Calculated properties

When orthorhombic Ta4Mo3Ir (#47) is calculated with PBEsol, the formation energy from the elements is -0.32 eV per atom. When orthorhombic MnFe3Co4Ni8 (#25) is calculated with PBEsol, the formation energy from the elements is -0.05 eV per atom. We ran r²SCAN on a (001)-oriented film of ZrAgAl (thickness ≈ 11 Å, indices referred to the ordered cell) and found that its work function is 3.93 eV. When a scandium dopant on a strontium site (ScSr) (site 1 of 2) in rhombohedral BaSr2Cu (#160) (1 out of 14) is calculated with HSE06, the D(E) averaged from about 0.4 eV below to about 0.4 eV above EF is 0.925 states/eV per atom. When a (100)-oriented tetragonal YbAu2Si2 surface (#139) (6.4 Å slab) is calculated with HSE06, the work function is 4.35 eV. When a (11-20)-oriented rhombohedral CsAcTe2 surface (#166) (4.8 Å slab) is calculated with HSE06, the calculated band-gap energy is 3.05 eV. We ran r2SCAN+D3(BJ) on a nitrogen dopant on an oxygen site (NO) (site 3 of 8) in triclinic Ti3SeO8 (#1) (1 out of 24) and found that its net spin magnetisation per cell is 1 μB and its maximum local spin moment is 0.658 μB. When Ge substituting for Si (next to 1 Si and 3 Te) in Si2Te2I (P-1) (1 in 12) is calculated with HSE06+D3(BJ), the calculated widest band gap in the vicinity of the Fermi level is 1.587 eV and the calculated energy of the lowest unoccupied state relative to the highest occupied state is 1.587 eV. When a tin dopant on an indium site (SnIn) in hexagonal Zr5InPb3 (#193) (1 out of 4) is calculated with PBEsol, the substitution energy is -0.61 eV. We ran r²SCAN on a (010)-oriented orthorhombic PbSnS3 surface (#62) (3.9 Å slab) and found that its surface formation energy is 0.19 J/m². When a neutral platinum-on-palladium antisite defect (PtPd) (14-fold site) in monoclinic BaPt4Pd8 (#12) (26-atom supercell, referenced to the pure elements) is calculated with PBEsol, the ΔEf is 0.15 eV. We ran SevenNet-l3i5 (machine-learned potential) on rhombohedral CaLaAsSe (#160) and found that its formation energy from the elements is -1.77 eV per atom. When a (100)-oriented tetragonal Cd3SnSe4 surface (#121) (12.5 Å slab) is calculated with PET-OMat-S (machine-learned potential), the surface formation energy is 0.46 J/m². When a tin dopant on an aluminum site (SnAl) in tetragonal Ti2Fe2RhPtAl2 (#115) (1 out of 8) is calculated with PBEsol, the a is 4.208 Å, the length of lattice vector c is 6.042 Å, the average bond length at the dopant site (8 nearest neighbors) is 2.653 Å and the relative change in volume per atom is 1.792 %. When a (001)-oriented orthorhombic Ag2ZnF5 surface (#63) (10.6 Å slab) is calculated with PBEsol, the work function is 6.92 eV. We ran r2SCAN+rVV10 on the (100) surface of Ru2Ir3Co2 (C2/m) (4.3 Å film) and found that its D(E) averaged from about 0.2 eV below to about 0.2 eV above EF is 1.138 states/eV per atom, its electron spin polarization in an energy window around EF is -5.13 % and its maximum local spin moment is 2.133 μB. We ran PBEsol on a (100)-oriented film of PdF4 (~12 Å thick, outermost F replaced by Cl) and found that its mean nearest-neighbour distance is 1.913 Å, its geometric thickness (center to center of the outermost atoms) is 11.86 Å and its nearest-neighbour separation between a substitutional atom and the host film is 2.179 Å. We ran PBEsol on rhombohedral Fe2Ir3 (#166) (remark: without LO-TO splitting) and found that its top zone-centre optical mode is 296 cm⁻¹. We ran r²SCAN on the neutral silver self-interstitial (Ag_i) in tetragonal Au2Ag (#141) (supercell of 24 atoms, under silver-rich conditions) and found that its ΔEf is 3.86 eV. When a tungsten dopant on a germanium site (WGe) in MgGeO3 ilmenite (1 out of 8) is calculated with PBEsol, the net spin magnetisation per cell is 2 μB and the maximum local spin moment is 0.942 μB. We ran PBEsol on an aluminum dopant on a silicon site (AlSi) in hexagonal Cr5BSi3 (#193) (1 out of 12) and found that its D(E) averaged from about 0.4 eV below to about 0.4 eV above EF is 0.968 states/eV per atom, its electron spin polarization in an energy window around EF is -0.59 % and its maximum local spin moment is 0.567 μB. When an arsenic dopant on a germanium site (AsGe) (4-fold site) in tetragonal ordered CaPd2Sn0.5Ge1.5 (#115) (1 out of 12) is calculated with r2SCAN+SOC, the substitution energy is -0.14 eV. We ran WC on monoclinic Ag2Au3Sn (#5) and found that its formation energy from the elements is -0.07 eV per atom. When a neutral Cd vacancy (site 2 of 4) in PbCd7S8 (Amm2) (32-atom cell) is calculated with r2SCAN+rVV10, the calculated widest band gap in the vicinity of the Fermi level is 1.060 eV and the calculated energy of the lowest unoccupied state relative to the highest occupied state is 0.000 eV. We ran HSE12 on InGaAlAsSb2 (P1) and found that its median optical transition energy is 4.242 eV. We ran r²SCAN on a (110)-oriented film of V2Ga (~11 Å thick, outermost Ga replaced by Al) (remark: doubtful) and found that its work function is 4.72 eV. We ran HSE06 on a neutral oxygen vacancy defect (VO) (site 12 of 12) in triclinic PbBi3Fe3TiO12 (#1) (periodic cell with 40 atoms) (remark: not the ground state; doubtful) and found that its calculated widest band gap in the vicinity of the Fermi level is 0.927 eV. We ran HSE06 on a neutral sulfur vacancy defect (VS) (site 4 of 5) in a sheet of Mo3S5Te (27-atom supercell, referenced to the pure elements) (remark: doubtful: it includes the strain energy of another functional's geometry) and found that its ΔEf is 2.85 eV. When a gadolinium dopant on a lanthanum site (GdLa) (next to 4 Al and 7 Ga) in triclinic La3Ga3Al (#2) (1 out of 12) is calculated with PBEsol, the a is 4.586 Å, the length of lattice vector b is 5.929 Å, the length of lattice vector c is 13.72 Å, the average bond length at the dopant site (11 nearest neighbors) is 3.196 Å and the relative change in volume per atom is -1.164 %. We ran optB88-vdW on a neutral tantalum vacancy defect (VTa) in trigonal TaGe2 (#153) (periodic cell with 27 atoms) and found that its D(E) averaged from about 0.4 eV below to about 0.4 eV above EF is 0.344 states/eV per atom. We ran SevenNet-0 (machine-learned potential) on a zirconium dopant on a niobium site (ZrNb) in tetragonal Mg4NbRh5 (#123) (1 out of 4) and found that its substitution energy is -0.53 eV. When a (0001)-oriented hexagonal Ca3Mg4 surface (#176) (5.4 Å slab) is calculated with HSE06 (remark: doubtful: it includes the strain energy of another functional's geometry), the surface formation energy is 0.54 J/m².